Computed values

compound & symmetry & system & theory & remark & result \\
\hline
fluorite-type Al$_2$Cu & Fm$\bar{3}$m, cubic & (110) surface, 12.2 Å thick film & GGA-PBEsol & - & mean nearest-neighbour (NN) spacing 2.479 angstrom; slab thickness d between the centres of the outermost atoms 10.15 angstrom; shortest interatomic distance 2.478 angstrom \\
GeSiN2O & P21 & (001) surface, 14.4 Å film & GGA-PBEsol & - & mean nearest-neighbour (NN) spacing 1.700 angstrom; slab thickness d between the centres of the outermost atoms 12.76 angstrom; shortest interatomic distance 1.635 angstrom \\
NbC & P63/mmc & (10-10) surface, 10.7 Å film & GGA-PBEsol & - & mean nearest-neighbour (NN) spacing 2.178 angstrom; slab thickness d between the centres of the outermost atoms 9.296 angstrom; shortest interatomic distance 2.135 angstrom \\
Ti$_2$HfCN$_2$ & I4/mmm, tetragonal & (110) surface, 8.9 Å thick film & GGA-PBE & - & mean nearest-neighbour (NN) spacing 2.090 angstrom; slab thickness d between the centres of the outermost atoms 6.828 angstrom; shortest interatomic distance 1.976 angstrom \\
monoclinic HfO2 & P21/c & (001) surface, 10.3 Å film & GGA-PBEsol & - & mean nearest-neighbour (NN) spacing 2.019 angstrom; slab thickness d between the centres of the outermost atoms 9.951 angstrom; shortest interatomic distance 1.957 angstrom \\
SnGeBi$_4$Te$_8$ & Cm, monoclinic & two-dimensional structure, 2-layer-thick film & r2SCAN+D3(BJ) & - & mean nearest-neighbour (NN) spacing 3.019 angstrom; thickness d from the bottommost to the topmost atom 25.77 angstrom; average interlayer spacing 14.37 angstrom \\
Cd$_5$S$_3$Se$_2$ & R3m, rhombohedral & (11$\bar{2}$0) surface, 6.3 Å thick film & GGA-PBEsol & - & mean nearest-neighbour (NN) spacing 2.500 angstrom; slab thickness d between the centres of the outermost atoms 4.697 angstrom; shortest interatomic distance 2.453 angstrom \\
Ga$_3$As$_2$PO$_{12}$ & C2, monoclinic & - & r²SCAN & doubtful: two programs disagree under PBEsol & mean nearest-neighbour (NN) spacing 1.665 angstrom; avg. distance from As to its 4 NNs 1.683 angstrom \\
AgAl & P-3m1 & (10-10) surface, 10.3 Å film & GGA-PBE & - & mean nearest-neighbour (NN) spacing 2.727 angstrom; slab thickness d between the centres of the outermost atoms 8.453 angstrom; shortest interatomic distance 2.693 angstrom \\
beta-SnTe & - & (001) surface, 9.4 Å thick film & GGA-PBEsol & - & mean nearest-neighbour (NN) spacing 3.043 angstrom; slab thickness d between the centres of the outermost atoms 6.163 angstrom; shortest interatomic distance 3.005 angstrom \\
Ca$_2$PbO$_4$ & Pbam, orthorhombic & (010) surface, 4.9 Å thick film & r²SCAN & - & mean nearest-neighbour (NN) spacing 2.181 angstrom; slab thickness d between the centres of the outermost atoms 3.652 angstrom; shortest interatomic distance 2.128 angstrom \\
NbSe$_2$ & P6$_3$/mmc, hexagonal & two-dimensional structure, 1 ML & PBE+D3(BJ) & - & mean nearest-neighbour (NN) spacing 2.602 angstrom; thickness d from the bottommost to the topmost atom 3.370 angstrom; lattice constant a 3.433 angstrom \\
WMo2C3 & P-6m2 & (11-20) surface, 5.8 Å film & LDA & - & mean nearest-neighbour (NN) spacing 2.070 angstrom; slab thickness d between the centres of the outermost atoms 4.112 angstrom; shortest interatomic distance 2.010 angstrom \\
ScCu$_2$InO$_4$ & C2/m, monoclinic & (010) surface, 6.5 Å thick film & GGA-PBEsol & - & mean nearest-neighbour (NN) spacing 1.876 angstrom; slab thickness d between the centres of the outermost atoms 4.902 angstrom; shortest interatomic distance 1.812 angstrom \\
MnFePdNi & P4mm, tetragonal & (110) surface, 3.8 Å thick film & GGA-PBEsol & - & mean nearest-neighbour (NN) spacing 2.419 angstrom; slab thickness d between the centres of the outermost atoms 2.071 angstrom; shortest interatomic distance 2.312 angstrom \\
Ta$_2$Nb$_2$Mo$_2$C$_3$ & C2/m, monoclinic & (001) surface, 14.0 Å thick film & GGA-PBEsol & - & mean nearest-neighbour (NN) spacing 2.132 angstrom; slab thickness d between the centres of the outermost atoms 11.84 angstrom; shortest interatomic distance 2.116 angstrom \\
NaYS$_2$ & R$\bar{3}$m, rhombohedral & (11$\bar{2}$0) surface, 4.0 Å thick film & GGA-PBE & - & mean nearest-neighbour (NN) spacing 2.615 angstrom; slab thickness d between the centres of the outermost atoms 2.176 angstrom; shortest interatomic distance 2.566 angstrom \\
Ni$_2$STe & R3m, rhombohedral & two-dimensional structure, 1 ML & PBE+D3(BJ) & - & mean nearest-neighbour (NN) spacing 2.314 angstrom; thickness d from the bottommost to the topmost atom 3.422 angstrom; lattice constant a 3.553 angstrom \\
ZrPtS$_2$Se$_2$ & Pm, monoclinic & two-dimensional structure, 1 ML & r2SCAN+D3(BJ) & - & mean nearest-neighbour (NN) spacing 2.479 angstrom; thickness d from the bottommost to the topmost atom 3.129 angstrom; lattice constant a 3.664 angstrom; cell parameter along the b axis 6.076 angstrom \\
In$_2$Ga$_2$AlSb$_5$ & R3m, rhombohedral & (11$\bar{2}$0) surface, 9.0 Å thick film & r²SCAN & - & mean nearest-neighbour (NN) spacing 2.700 angstrom; slab thickness d between the centres of the outermost atoms 7.722 angstrom; shortest interatomic distance 2.636 angstrom \\
fcc Cu & - & (111) surface, 8.2 Å thick film & GGA-PBEsol & - & mean nearest-neighbour (NN) spacing 2.501 angstrom; slab thickness d between the centres of the outermost atoms 6.107 angstrom; shortest interatomic distance 2.501 angstrom \\
Mg$_4$Ni$_3$ & C2/m, monoclinic & (001) surface, 10.7 Å thick film & r²SCAN & - & mean nearest-neighbour (NN) spacing 2.462 angstrom; slab thickness d between the centres of the outermost atoms 9.065 angstrom; shortest interatomic distance 2.306 angstrom \\
Ag$_3$Sn & Pmmn, orthorhombic & (100) surface, 9.6 Å thick film & GGA-PBEsol & - & mean nearest-neighbour (NN) spacing 2.902 angstrom; slab thickness d between the centres of the outermost atoms 7.296 angstrom; shortest interatomic distance 2.884 angstrom \\
TiTaRu$_4$Al$_2$ & R$\bar{3}$m, rhombohedral & (11$\bar{2}$0) surface, 8.6 Å thick film & GGA-PBEsol & - & mean nearest-neighbour (NN) spacing 2.551 angstrom; slab thickness d between the centres of the outermost atoms 6.588 angstrom; shortest interatomic distance 2.504 angstrom \\
PtNiGeSi & Pmn2$_1$, orthorhombic & (100) surface, 3.5 Å thick film & GGA-PBE & - & mean nearest-neighbour (NN) spacing 2.388 angstrom; slab thickness d between the centres of the outermost atoms 2.948 angstrom; shortest interatomic distance 2.346 angstrom \\
rock salt SrO & - & (110) surface, 7.2 Å thick film & LDA & - & mean nearest-neighbour (NN) spacing 2.354 angstrom; slab thickness d between the centres of the outermost atoms 5.250 angstrom; shortest interatomic distance 2.346 angstrom \\
ZrTiSi$_4$ & Amm2, orthorhombic & (010) surface, 7.2 Å thick film & GGA-PBEsol & - & mean nearest-neighbour (NN) spacing 2.489 angstrom; slab thickness d between the centres of the outermost atoms 5.935 angstrom; shortest interatomic distance 2.375 angstrom \\
ZrSiC$_2$ & P3m1, trigonal & (11$\bar{2}$0) surface, 5.0 Å thick film & GGA-PBEsol & - & mean nearest-neighbour (NN) spacing 1.946 angstrom; slab thickness d between the centres of the outermost atoms 3.705 angstrom; shortest interatomic distance 1.792 angstrom \\
β-Sn3N4 & P63/m & (0001) surface, 5.2 Å film & GGA-PBE & - & mean nearest-neighbour (NN) spacing 2.024 angstrom; slab thickness d between the centres of the outermost atoms 4.683 angstrom; shortest interatomic distance 1.958 angstrom \\
CdSn3O4 & Amm2 & sheet, 2 layers & PBE+D3(BJ) & - & mean nearest-neighbour (NN) spacing 2.197 angstrom; thickness d from the bottommost to the topmost atom 6.996 angstrom; average interlayer spacing 4.629 angstrom \\
zinc-blende GaAs & F-43m & (110) surface, 4.0 Å film & r²SCAN & - & mean nearest-neighbour (NN) spacing 2.390 angstrom; slab thickness d between the centres of the outermost atoms 2.478 angstrom; shortest interatomic distance 2.390 angstrom \\
monoclinic Ga$_2$Se$_3$ & - & (010) surface, 18.0 Å thick film & GGA-PBE & - & mean nearest-neighbour (NN) spacing 2.409 angstrom; slab thickness d between the centres of the outermost atoms 16.33 angstrom; shortest interatomic distance 2.343 angstrom \\